HISS predicts that the (001) surface plane of orthorhombic RbSrCl₃ (Pnma, No. 62) (3.8 Å thick layer) has a calculated band gap of 5.91 eV.
r2SCAN meta-GGA gives a neutral hydrogen interstitial defect (Hᵢ) in orthorhombic Ga₅AlAs₂Sb₄ (Pmm2, No. 25) (simulation box of 24 atoms) a largest shift of a host atom of 0.436 Å.
r2SCAN meta-GGA gives trigonal La₃Pd₂CuIn₃ (P31m, No. 157) a lattice constant a of 7.723 Å and a lattice constant c of 4.168 Å.
PBE0 gives oxygen-site selenium (Se_O) in trigonal SrRu₂O₆ (P3̄1m, No. 162) (1 of 18 replaced) a calculated gap between filled and empty levels of 0.000 eV.
r²SCAN+SOC predicts that the (101̄0) surface plane of hexagonal Zr₃Pt₂AuAl₃ (P6̄2m, No. 189) (17.7 Å thick layer) has a surface energy of 2.11 J/m2.
GGA-PBEsol predicts that C substituting for B (6-fold site) in Ta7Ru6B8 (P6/m) (1 in 16) has a density of states within about 0.4 eV of the Fermi level of 0.408 states/eV per atom.
r²SCAN+rVV10 predicts that P substituting for O (2-fold site) in NaCdVO4 (Cmcm) (1 in 16) has a net spin moment of the cell of 1 μB.
WC predicts that tetragonal La₂AgCu (P4/mmm, No. 123) has a density of states within about 0.2 eV of the Fermi level of 1.080 states/eV per atom and a mean Fermi velocity of 3.554 10⁵ m/s.